Calculations on Zr2SiC3 in Cm, #8 with PET-OMat-S (machine-learned potential) yield a frequency of the lowest Γ-point optical mode (negative values denote imaginary frequencies) of 165.7 cm⁻¹. With GGA-PBE, we obtain for MoAg in P4/nmm, #129 a volumetric mass density of 9.882 g/cm3, an average nearest-neighbor distance of 2.706 Å, a lattice constant a of 3.266 Å, a unit-cell parameter c of 6.421 Å and an average distance from the Mo site to its 14 nearest neighbors of 2.975 Å. Calculations on InGaN2 in P3m1, #156 (-2% (0001) biaxial strain) with SevenNet-l3i5 (machine-learned potential) yield a mean atomic volume of 13.5 Å^3/atom. With GGA-PBE, we obtain for Sc2Fe2Sn in P4/mbm, #127 a mean atomic volume of 17.9 Å^3/atom. With vdW-DF2, we obtain for Si2GeO6 in C2, #5 a me* of 0.56 m_e. Calculations on a free-standing 2D crystal of Ga2SeS with PBEsol+D3(BJ) (remark: doubtful) yield a hole eff. mass (directional harmonic avg.) of 3.495 m_e. Calculations on BaCaTi2O6 in I-42m, #121 (+1.2% (100) biaxial strain) with HSE03 yield a calculated energy band gap of 3.24 eV. Calculations on In6TeSe2S3 in Cm, #8 (under uniaxial strain of -3.6% in the [100] direction, other dimensions fixed) with DFT-LDA (remark: doubtful: it includes the strain energy of another functional's geometry) yield a strain energy per atom of -2.084 meV/atom. With GGA-PBEsol, we obtain for L21 MnNi2Ge (+3% uniaxial deformation along [001]) a near-Fermi-level density of states (DOS, window half-width ≈ 0.2 eV) of 0.665 states/eV per atom, a mean magnitude of the group velocity on the Fermi surface of 3.964 10⁵ m/s, a spin polarization near the Fermi level of -25.61 %, a highest spin moment of any atom of 3.240 μ_B, a strain energy per atom of -0.244 meV/atom and a longitudinal stress in uniaxial tension (+) or compression (−) of -0.228 GPa. With AM05, we obtain for MnCoSeTe in P3m1 (+1.5% uniaxial strain along [0001]) a calculated energy band gap of 0.00 eV. Measurements on WO3 (P21/c) find a bulk modulus of 27 GPa. With GGA-PBE, we obtain for WO3 in P4/nmm a bulk modulus B of 140 GPa. With PBE+U, we obtain for LiMnGe2O6 in C222 a magnetic moment per atom of 0.00 μB per atom.